DFT results

## copper at the Σ19 (116)[1-10] symmetric tilt boundary of body-centered cubic Mo, one solute atom per 0.61 nm²
PBEsol results
remark: only its sign in r2SCAN was checked against measurements
free-surface minus interface segregation energy per solute atom (Rice-Wang, negative = embrittling), with the solute at its as-cleaved surface site: -0.31 eV

## Ti at the (10-12)[1-210] symmetric tilt grain boundary in hcp Ru, one solute atom per 0.69 nm²
RPBE results
remark: only its sign in r2SCAN was checked against measurements
free-surface minus interface segregation energy per solute atom (Rice-Wang, negative = embrittling), with the solute at its as-cleaved surface site: -0.04 eV

## Si at the Σ9 symmetric tilt grain boundary with [1-10] tilt axis and (221) habit plane in fcc Ir, one solute atom per 0.89 nm²
PBEsol results
remark: only its sign in r2SCAN was checked against measurements
free-surface minus interface segregation energy per solute atom (Rice-Wang, negative = embrittling), with the solute at its as-cleaved surface site: -0.90 eV

## Ni at the Σ5 (310)[001] symmetric tilt grain boundary in fcc Cu, one solute atom per 0.81 nm²
r2SCAN results
remark: only its sign was checked against measurements
change in ideal work of separation per segregant atom, Rice-Wang thermodynamic model, segregant at its most favourable site on either fracture surface (negative if embrittling): -0.01 eV
ΔW_sep (solute at its lowest-energy fracture-surface site): 0.00 J/m²

## substitutional W at the Al site of the Σ5 (310)[001] symmetric tilt grain boundary in CsCl-type RhAl, one solute atom per 0.84 nm²
RPBE results
remark: not checked against measurements
free-surface minus interface segregation energy per solute atom (Rice-Wang, negative = embrittling), with the solute at its as-cleaved surface site: 0.63 eV

## interstitial F at the (103)[010] symmetric tilt grain boundary in C11b MoSi2, one solute atom per 0.99 nm²
PBEsol results
remark: not checked against measurements
change in ideal work of separation per segregant atom, Rice-Wang thermodynamic model, segregant at its most favourable site on either fracture surface (negative if embrittling): -4.69 eV